First-principles data

We ran HSE06 on missing O atom near the interface of amorphous Hf0.5Zr0.5O2 with amorphous SiO2 (interface 1, depth 2.7 Å into a-Hf0.5Zr0.5O2, CN(Hf) = 2, CN(Zr) = 1) (remark: one site in one model; a metastable level; the glass itself may hold the carrier; includes a wider rearrangement of the stack; not converged with the cell's size; a lower structure may be missing; this method missed its lab check; includes rebonding) and found that its vertical level above valence band of amorphous Hf0.5Zr0.5O2 (charge +1 to +2) is 2.97 eV, its relaxation energy after the vertical transition (charge +1 to +2) is 1.76 eV and its mass-weighted displacement ΔQ between the charge states (+2/+1) is 7.1 amu^½ Å.